We ran r2SCAN+U+rVV10 on RbPbCoCl5 (space group C2/c) and found that its electron mass (along b) is 8.1 m_e and its electron mass (at 9° from a) is 16 m_e.

We ran r2SCAN + spin-orbit coupling on AuAsO4 (space group I-4) and found that its valence spin splitting is 130 meV and its conduction spin splitting is 62 meV.

When SrPdAuGa2 (space group P4/nmm) is calculated with r2SCAN, the nearest neighbours (Pd–Ga) is 2.52 Å, the nearest neighbours (Au–Ga) is 2.60 Å and the nearest neighbours (Sr–Pd) is 3.38 Å.

We ran r2SCAN + spin-orbit coupling on GaInS3 (space group No. 36) and found that its valence spin splitting is 12 meV and its conduction spin splitting is 0.00 meV.